Computed values

* (012) orthorhombic Rh2Si surface [Pnma, no. 62], outer planes as cut: Si/Si/Rh/Rh at depths of 0.0/0.2/0.4/0.5 Å, axes: 5.5 × 3.9 × 7.4 Å: rev-vdW-DF2 (remark: not checked against measurements) surface energy σ (at mid-range chemical potentials) 2.31 J/m^2, surface energy σ (Si-poor limit) 2.43 J/m^2, surface energy σ (Si-rich limit) 2.18 J/m^2
* gaseous Hf(OtBu)4, name: tetrakis(tert-butoxo)hafnium: ωB97X-D3(BJ) q_Hirshfeld(Hf) 0.82 e, least positive Hirshfeld charge on one tert-butoxo ligand -0.21 e, most positive Hirshfeld charge on one tert-butoxo ligand -0.20 e
* a free-standing (101) film of 5 cation layers cut from tetragonal (P42/nmc) ZrO2, indexed on a 3.6 × 3.6 × 5.2 Å cell, bare: r2SCAN+rVV10 (remark: not checked against measurements) avg. cation Bader charge, cation layer no. 1 from surface, avg. of both faces 2.67 e, avg. cation Bader charge, cation layer no. 2 from surface, avg. of both faces 2.69 e, avg. cation Bader charge, cation layer no. 3 from surface, avg. of both faces 2.69 e
* the gas-phase dissociation Ge(vinyl)3 → Ge(vinyl)2 + C2H3: B2GP-PLYP-D3(BJ)//ωB97X-D3(BJ) (remark: not checked against measurements) BDE at 0 K 2.29 eV
* α-cristobalite SiO2(101) with 4.9 single silanols per nm², etch step (*O)3Si(OH) + H2O(g) → (*O)2Si(OH)2 + *OH (H2O breaking the Si-O back bond), 1.63 nm² cell: transition-state theory on HSE06-D3(BJ)//r2SCAN+rVV10 (remark: r2SCAN+rVV10 missed its lab check on barriers) log10 of the reaction rate per free site (s⁻¹) from the gas at 1 Torr and 25 °C -15.9, log10 of the reaction rate per free site (s⁻¹) from the gas at 1 Torr and 250 °C -8.4, log10 of the reaction rate per free site (s⁻¹) from the gas at 1 Torr and 600 °C -4.4, common logarithm of the elementary-step rate constant in s⁻¹ at 25 °C, referenced to the adsorbed state -15.8, common logarithm of the elementary-step rate constant in s⁻¹ at 250 °C, referenced to the adsorbed state -3.8, common logarithm of the elementary-step rate constant in s⁻¹ at 600 °C, referenced to the adsorbed state 2.6
* 4H-carborundum, Ti_Si–V_Si center, 4H polytype, charge -2, spin 1, on the hexagonal site of Si and the quasi-cubic site of Si, about Cs symmetry, nucleus: Ti with 4 C at 1.85 to 2.10 Å, part of the defect, 4.4 Å from the atom with the most spin: r2SCAN on HSE06 geometries (remark: not checked against measurements) C_Q(⁴⁷Ti) -37.4 MHz
* Si2H6 on unpassivated, bare Cu(111), adsorbed as the whole molecule, 1.14 per square nanometre: r2SCAN+rVV10 (remark: partly dissociated, with a bond stretched by over 18%; at best metastable, as a reacted form is lower in r2SCAN+rVV10) ΔΦ -0.45 eV
* P42/nmc-phase HfO2 whose cation sites are 3.12% Be and whose O sites are 1.56% vacant, the vacancies compensating the dopant, 0% biaxial strain relative to the polar phase's (001) plane, lowest-energy orientation for this phase, one Hf31BeO63 SQS cell: DFT-LDA (remark: not checked against measurements; the tetragonal cell is distorted, and is tetragonal only on average) pseudocubic lattice parameter, shortest axis 4.992 angstrom, intermediate pseudocubic lattice parameter 5.002 angstrom, longest pseudocubic lattice parameter 5.182 angstrom
* surface reaction CH2CCC_ads → CH2C_ads + C2_ads over Ru(10-15): harmonic transition-state theory on rev-vdW-DF2 (remark: this method missed its lab check on barriers) log10 of the forward rate constant in s⁻¹ at 200 °C 4.3, log10 of the forward rate constant in s⁻¹ at 300 °C 5.8, log10 of the forward rate constant in s⁻¹ at 400 °C 6.9, log10 of the backward rate constant in site⁻¹ s⁻¹ at 300 °C and unit coverages -2.6
* amorphous InGaZnO4, O atom (bonded to 3 In at 2.04 to 2.10 Å), pristine, quenched model 4: r2SCAN meta-GGA (remark: such values missed their lab check; a learned potential made the glass) nuclear quadrupole coupling constant C_Q of ¹⁷O 5.02 MHz, quadrupolar asymmetry 0.29
* orthorhombic HfAl [Cmcm, no. 63], off-stoichiometric, +0.2 at.% Hf: r2SCAN + dilute-defect thermodynamics (remark: this method missed its lab check on diffusion in compounds) apparent activation energy for a-axis diffusion by the Al vacancy mechanism at 300 °C, vacancy formation plus migration 3.39 eV, apparent activation energy for a-axis diffusion by the Hf vacancy mechanism at 300 °C, vacancy formation plus migration 5.51 eV, apparent a-axis diffusion activation energy at 300 °C, Hf antisite–vacancy complex mechanism, formation plus migration 2.79 eV, Q_eff (E_f + E_m) for diffusion via Al interstitials, ∥ a, 300 °C 4.26 eV, Q_eff (E_f + E_m) for diffusion via Hf interstitials, ∥ a, 300 °C 5.05 eV
* hexagonal LaCu2 [P6/mmm, no. 191], r2SCAN-relaxed structure: HSE06 hybrid DFT (ρ₀λ)_a, constant mean free path 10.0 ×10⁻¹⁶ Ω m², product of bulk resistivity and electron mean free path for current along c, with constant mean free path 16.2 ×10⁻¹⁶ Ω m², constant-mean-free-path ρλ (harmonic mean over the three principal axes) 11.5 ×10⁻¹⁶ Ω m²
* breakdown of SiICH2CHCH2 already adsorbed on Co/Si-terminated CoSi(100) into CH2CHCH2* and SiI*: harmonic transition-state theory on rev-vdW-DF2 (remark: this method missed its lab check on barriers) log10 of the forward rate constant in s⁻¹ at 200 °C 2.8, log10 of the forward rate constant in s⁻¹ at 300 °C 4.6, log10 of the forward rate constant in s⁻¹ at 400 °C 5.8, log10 of the backward rate constant in site⁻¹ s⁻¹ at 300 °C and unit coverages 6.0
* cyclo[CCHCHCHCHCH]* + O* → cyclo[CCCHCHCHCH]* + OH* on Rh(111): optB88-vdW//rev-vdW-DF2 (remark: the same calculation in rev-vdW-DF2 missed its lab check) E_a relative to separately adsorbed reactants 1.54 eV
* beta-trisilicon tetranitride, C_Si–V_N center, charge -2, spin 1/2, on the N site with 3 Si at a mean 1.74 Å, about C1 symmetry, nucleus: C with 2 N at 1.45 to 1.47 Å and 1 Si at 1.97 Å, part of the defect and with the most spin: HSE06 hybrid DFT A(¹³C) principal value (smallest in magnitude) 126 MHz, ¹³C hyperfine tensor eigenvalue with the second-largest absolute value 127 MHz, largest-magnitude principal value of the ¹³C hyperfine tensor 347 MHz, core-polarization contribution to the ¹³C isotropic hyperfine coupling constant -84.3 MHz
* CH3CCH on the Si-terminated (110) surface of Mo3Si: optB88-vdW//rev-vdW-DF2 (remark: the same calculation in rev-vdW-DF2 missed its lab check on binding energies) free energy of adsorption with harmonic vibrational contributions at 200 °C and 10 Pa -0.82 eV, free energy of adsorption with harmonic vibrational contributions at 300 °C and 10 Pa -0.55 eV, free energy of adsorption with harmonic vibrational contributions at 400 °C and 10 Pa -0.28 eV
* unsupported (101) nanosheet comprising 8 cationic layers of orthorhombic Pca21-Hf0.5Zr0.5O2, polar axis c, Hf and Zr in alternate planes, with 1 × (O replaced by N on the positive face and O replaced by F on the negative face) per 37 Å² cell: r2SCAN+rVV10 (remark: not checked against measurements) mean bond length of N bound to 4 cations (inside the film) 2.15 Å, mean Bader charge of N bound to 4 cations (inside the film) -1.65 e
* oxygen interstitial defect in a-In-Ga-O, In/Ga = 2/1, at a site where it rests at charge 0 as a peroxide ion, with O bonded to In at 2.14 Å, In at 2.15 Å, and O bonded to In at 2.27 Å, In at 2.28 Å, In at 2.63 Å, Fermi level at the conduction band minimum, against ½O2: HSE06 (relaxed in HSE06) (remark: a learned potential made the glass; not checked against measurements, and a related check on crystals missed; one site in one model; a lower form of another sort isn't counted) E_f (q = -1) 0.73 eV
* the aqueous equilibrium [Au(H2O)4]³⁺ + C2O4²⁻ ⇌ [Au(C2O4)(H2O)2]⁺ + 2 H2O, ligand, in any protonation state: oxalate: r2SCAN-D4/SMD//B3LYP-D4 with 12 explicit outer waters (remark: the same calculation in ωB97M-V/SMD missed its lab check; the method's mean absolute error on like measurements is 1.9 log units) log K for binding at 25 °C 13.6
* amorphous ternary oxide containing indium and gallium in a mole ratio of 1 to 1, Ga atom (bonded to 4 O at 1.80 to 1.85 Å), pristine, quenched model 4: r2SCAN meta-GGA (remark: such values missed their lab check; a learned potential made the glass) ⁷¹Ga quadrupolar coupling constant C_Q -12.7 MHz, quadrupolar asymmetry 0.48
* bare Mo(110), bis(diethylamino)silane adsorbed on a full inhibitor layer of aniline (bound by aniline → C6H6N* + ½ H2; 2.6 per nm²), 1.54 nm² cell: optB88-vdW//r2SCAN+rVV10 (remark: not checked against measurements) molecular ΔE_ads (negative for binding) -0.92 eV
* fluorinated rutile SnO2(110), with 9.3 F per nm², top Sn atom (originally bonded to 5 O and 1 F) carrying 1 H (the surface has 1 F fewer), 1.29 nm² cell: r2SCAN+rVV10 (remark: a state may be metastable; sensitive to the slab's thickness) Bader partial charge on the tin atom 2.32 e, outward shift of the Sn atom 0.08 angstrom, smallest bond length linking the tin atom to the surface 2.12 angstrom, CN of Sn to the surface (remaining bonds, excluding ligands) 5
* amorphous phase of In-Ga-Zn-O with 5:1:3 cation stoichiometry, O atom (bonded to 2 In, 1 Ga and 1 Zn; to 2 In and 1 Ga without the defect; 2.87 Å from the defect) at an O vacancy holding two H (charge 0; as two H on metals; the missing O was bonded to 3 In and 1 Ga; nearest metals Ga at 1.9 Å, In at 2.3 Å, In at 2.3 Å, In at 2.4 Å and In at 3.5 Å): HSE06 on r2SCAN geometries (remark: such values missed their lab check; a learned potential made the glass) nuclear quadrupole coupling constant C_Q of ¹⁷O 3.30 MHz
* gaseous [RhCl(cod)]2, cod: 1,5-cyclooctadiene: PBE0-D3(BJ) molecular dipole moment 3.59 D, energy of the highest-lying occupied molecular orbital -5.90 eV, calculated HOMO-LUMO separation 4.74 eV, zero-point correction 974.4 kJ/mol, molar entropy under standard conditions of pressure, 298 K 607 J/(mol K), strongest infrared absorption peak, harmonic wavenumber 3019 cm⁻¹